Simulation summary

Calculations on TiMoS₃Te (P3m1, trigonal) (P = 4 GPa) with r2SCAN+D3(BJ) yield a density of states within about 0.2 eV of the Fermi level of 0.380 states/eV per atom, a spin polarisation near the Fermi level of 56.76 % and a largest spin moment on one atom of 0.492 μB.
Calculations on Al₂AsSb (Pmn2₁, orthorhombic) (fixed Ga₂AsSb cell) with HISS+SOC yield a theoretical smallest direct gap of 1.602 eV.